Simulation summary

According to DFT-LDA, hcp Cu [P63/mmc] has a longitudinal speed of sound in a polycrystal of 5.279 km/s, a transverse speed of sound in a polycrystal of 2.530 km/s and an elastic Debye temperature of 380.8 K. When Cu (Fm-3m) is measured, the longitudinal speed of sound is 5.01 km/s (approximate), the transverse speed of sound is 2260 m/s, or 2.26 km/s (mean value) and the Debye temperature is 320 K (calorimetric).
At the mBJ level, WTl4O5 [I4] (remark: doubtful) shows a hole mass (harmonic mean over directions) of 0.949 m_e.
At the rVV10 level, C6H4BClF3PO2 [C2/c] (remark: without LO-TO splitting) shows a highest zone-center phonon of 3427 cm-1.
At the OFR2 level, LaFeCN [P4/nmm] (at 15 GPa) shows a volume of 11.3 Å³/atom.